At the RPBE against the same mixture relaxed again level, tetragonal La₂MgSi₂ in P4/mbm (compare: mixture) shows a RPBE energy relative to the mixture of competing phases of -51 meV per atom.

According to DFT (r2SCAN), Zr3ZnO in Cmcm has a modulus of rigidity of 81 GPa and an elastic modulus of 205 GPa.

At the hybrid DFT (HSE06) level, trigonal Ba₂(SO₄)₂·H₂O in P3₁ (carriers: electrons) shows a minimum direct CB1–CB2 splitting near the CBM (HSE06, up to 5 eV) of 0.50 eV.

At the DFT-PBEsol level, ThSi in Fm-3m shows a magnetic moment of 0.00 μB per atom.

At the HSE06+D3 level, tetragonal AgCuZnSiTe₄ in I4̄ shows a calculated VBM–CBM gap of 1.13 eV.

At the DFT (r2SCAN) level, triclinic Yb₂ScTaO₆ in P1̄ shows a calculated minimum direct band gap of 0.48 eV.

At the DFT (r2SCAN) level, orthorhombic LaZr₂N₃ in Immm shows a density of 7.21 g/cm^3, a cohesive energy E_c of 6.63 eV/atom and a N(E_F) of 0.307 per eV per atom.

According to DFT (r2SCAN), trigonal KAgGeF₆ in P312 has a self-trapping energy for holes of 1.70 eV and a depth of the in-gap state of the self-trapped hole of 3.62 eV.